rVV10 predicts that a free-standing 2D crystal of Cr$_2$Ta$_2$O$_{11}$ [R$\bar{3}$m] (1L nanosheet) has a CBM depth below vacuum of 6.6 eV. HSE06 predicts that the Zn$_2$SiO$_4$ (100) surface [I$\bar{4}$2m] (film 7.1 angstroms in thickness) has a CBM depth below vacuum of 4.6 eV. HSE06 gives the In$_3$P$_2$Sb (110) surface [Cmc2$_1$] (film 12.7 angstroms in thickness) a CBM depth below vacuum of 3.8 eV. LDA gives the (110) surface of AgAsO3 [C2/m] (8.2 Å film) a CBM depth below vacuum of 5.1 eV. r2SCAN gives the (11-20) surface of Cd4ZnS5 [R3m] (6.1 Å film) a CBM depth below vacuum of 3.9 eV. LDA gives the CdMg$_5$S$_6$ (010) surface [C2/m] (film 5.5 angstroms in thickness) a CBM depth below vacuum of 4.4 eV. r²SCAN+D3(BJ) predicts that the (010) surface of AgCuGeSe3 [Cc] (12.1 Å film) has a CBM depth below vacuum of 4.8 eV. HSE06 gives the SnGe (001) surface [Pmma] (slab thickness 12.3 Å, H-passivated) a CBM depth below vacuum of 4.3 eV. PBEsol gives the AuBa$_2$N (11$\bar{2}$0) surface [R$\bar{3}$m] (film 14.0 angstroms in thickness) a CBM depth below vacuum of 2.2 eV. rVV10 predicts that a free-standing 2D crystal of HfSeHBr [R3m] (2 layers thick) (remark: doubtful) has a CBM depth below vacuum of 5.2 eV. WC predicts that the GaBiTeO$_6$ (11$\bar{2}$0) surface [P312] (film 10.4 angstroms in thickness) has a CBM depth below vacuum of 4.8 eV. GAM predicts that the ZnCd$_2$Se$_3$ (110) surface [Cmc2$_1$] (film 12.3 angstroms in thickness) has a CBM depth below vacuum of 4.2 eV.